Simulation summary

At the r²SCAN+rVV10 with HSE06 band edges level, face-centered cubic Pt(110)/cubic Y2O3(110) (remark: this method failed a lab check: a barrier's change between two metals on one substrate) shows an electron barrier of 2.51 eV and a hole barrier of 3.17 eV.
At the r²SCAN+rVV10 with HSE06 band edges level, orthorhombic BaZnOS(010)/orthorhombic perovskite BaTiO3(100) shows a valence offset (film less substrate) of 0.864 eV and a conduction offset (film less substrate) of 0.727 eV.
According to HSE06 with r²SCAN's spin-orbit shift, the phosphorene/HfS2 vdW heterojunction has a calculated lower sheet's gap of 2.01 eV and a calculated upper sheet's gap of 1.55 eV.
At the r²SCAN+rVV10 level, Fm-3m NaH(100) on F-43m CdTe(110) shows a work of separation of 0.333 J/m², a shortest distance across of 1.88 Å and an interface dipole of -1.79 eV.
According to r²SCAN+rVV10, P63/mmc Ru(10-10) on F-43m AlSb(110) has a shortest distance across of 2.43 Å and an interface dipole of 0.574 eV.
According to r²SCAN+rVV10 with HSE06 band edges, hexagonal LaSeF(0001)/cubic BeSe(111)A has a valence offset (film less substrate) of -0.0468 eV and a conduction offset (film less substrate) of -0.935 eV.
At the r²SCAN+rVV10 with HSE06 band edges level, the Ca(OH)2/GaS vdW heterojunction (remark: this method failed a lab check: barrier for holes) shows a hole barrier from the lower sheet into the upper of -0.693 eV.
At the r²SCAN+rVV10 level, D03 LaMg3(100)/cubic ScPd3(100) shows a work of separation of 3.02 J/m², a shortest distance across of 2.47 Å and a contact potential of -1.36 eV.
According to r²SCAN+rVV10, face-centered cubic Al(110)/cubic KMgF3(110), lattice match 3 (remark: this method failed a lab check: work of separation) has a work of separation of 0.888 J/m².
According to r²SCAN+rVV10, Fm-3m CeO2(111) on P63mc ZnO(0001)A has a work of separation of 1.40 J/m², a shortest distance across of 1.98 Å and an interface dipole of -0.385 eV.
At the r²SCAN+rVV10 level, hexagonal Nd(0001)/cubic LaSe(100), lattice match 2 shows a work of separation of 1.27 J/m², a shortest distance across of 2.99 Å and a contact potential of 1.06 eV.
At the r²SCAN+rVV10 level, the interface between Cu3Au(111) and SnO2-terminated BaSnO3(001) shows a spacing of 2.07 Å.
According to r²SCAN+rVV10, face-centered cubic Rh(100)/orthorhombic NiGe(011) has a work of separation of 3.66 J/m², a shortest distance across of 2.30 Å and a contact potential of 0.395 eV.
According to r²SCAN+rVV10, tetragonal AgAlS2(101)/cubic SrZrO3(100) has a work of separation of 1.52 J/m², a shortest distance across of 1.76 Å and an interface dipole of 2.44 eV.
At the r2SCAN meta-GGA level, Ni8GeSi7 in P-1 shows an energy of formation of -0.4 eV/atom.
According to r²SCAN+rVV10 with HSE06 band edges, cubic Li2Te(111)/tetragonal La2O2Te(101), lattice match 2 has a valence offset (film less substrate) of -0.545 eV and a conduction offset (film less substrate) of -0.242 eV.
According to r²SCAN+rVV10, MgCu2-type YNi2(111)/trigonal Ag2BaS2(0001) has a shortest distance across of 2.48 Å and an interface dipole of -0.862 eV.
According to r²SCAN+rVV10, tetragonal FePt(100)/tetragonal XeF2(110) has a shortest distance across of 1.96 Å.
At the r²SCAN+rVV10 level, monoclinic Pt6Si5(001)/cubic Sr3SnO(100), lattice match 2 shows a work of separation of 2.00 J/m², a shortest distance across of 3.07 Å and a contact potential of 2.21 eV.
At the r2SCAN meta-GGA level, SiO2 covered by AgHf (remark: a learned potential made the glass) shows an effective work function of 3.86 eV, a work function of the parted electrode of 3.87 eV and a unrelaxed work of separation of 0.909 J/m².
According to r²SCAN+rVV10 with HSE06 band edges, P42/mnm TiO2(110) on F-43m TiCoSb(110) has a valence offset (film less substrate) of -2.52 eV and a conduction offset (film less substrate) of -0.545 eV.
According to r²SCAN+rVV10, SnSe(010) [Cmcm]/orthorhombic Zn2SnO4(001) [spinel (100)] has a work of separation of 1.09 J/m², a shortest distance across of 2.22 Å and an interface dipole of 0.197 eV.
At the r²SCAN+rVV10 with HSE06 band edges level, hexagonal VB2(10-12)/tetragonal BaS3(001) (remark: this method failed a lab check: a barrier's change between two metals on one substrate) shows an electron barrier of 0.729 eV and a hole barrier of 1.72 eV.
At the r²SCAN+rVV10 level, orthorhombic NiSi(001)/trigonal CaMg2As2(10-11) shows a shortest distance across of 2.42 Å and an interface dipole of 1.50 eV.
At the r²SCAN+rVV10 level, tetragonal TiAl(110)/cubic ZnSe(100) shows a shortest distance across of 2.64 Å and an interface dipole of -0.252 eV.
At the r²SCAN+rVV10 with HSE06 band edges level, body-centered cubic W(100)/cubic Mg3P2(110) (remark: this method failed a lab check: a barrier's change between two metals on one substrate) shows an electron barrier of 0.722 eV and a hole barrier of 1.51 eV.
At the r²SCAN with HSE06 band edges level, AlGaAs2(110) with a C49-TiSi2 overlayer (remark: this method failed a lab check: a barrier's change between two contacts on one III–V crystal; this method failed a lab check: a barrier's change between two nitrides or other such compounds on Si or Ge) shows an electron barrier of 0.641 eV and a hole barrier of 1.10 eV.
According to r²SCAN+rVV10, orthorhombic Y4C5(010)/cubic MgSe2(110) (remark: this method failed a lab check: work of separation) has a work of separation of 3.06 J/m².
According to r²SCAN+rVV10 with HSE06 band edges, tetragonal Ba3In2O6(001)/cubic BaSe(100) has a valence offset (film less substrate) of -0.904 eV and a conduction offset (film less substrate) of -1.46 eV.
At the r²SCAN+rVV10 level, D8m W5Si3(110)/cubic CdSe(110) (remark: this method failed a lab check: work of separation) shows a work of separation of 1.80 J/m².
At the r²SCAN+rVV10 level, monoclinic AlNbO4(001)/cubic SrTiO3(100) shows a work of separation of 1.82 J/m², a shortest distance across of 1.95 Å and an interface dipole of 0.889 eV.
At the r²SCAN+rVV10 level, CaI2 on GaGeTe shows a binding energy of 9.32 meV/Å², a spacing of 3.91 Å and an interface dipole of -0.0478 eV.